diffusion of the B interstitial or interstitialcy along the Σ5 (310)[001] symmetric tilt grain boundary in diamond-cubic Si (charge +1) was studied in PBEsol (remark: not checked against measurements; no finite-size charge correction), where its migration activation energy Ea,m parallel to [001] equals 0.85 eV, its migration activation energy Ea,m parallel to [1-30] equals 0.74 eV and its lowest-direction migration energy relative to bulk equals -0.39 eV. Within optB86b-vdW on r2SCAN geometries, Be diffusion via vacancies in trigonal Ta2C in P-3m1, No. 164 (on Ta's site, paired with a vacancy of Ta) (remark: not checked against measurements; activation energies built on it missed their lab check) is found to have a migration energy in the (001) plane of 3.21 eV, an upper limit on the migration energy for diffusion in all three dimensions of 4.95 eV and a highest saddle-point energy for solute jumps, relative to the most stable solute–vacancy pair of 1.37 eV.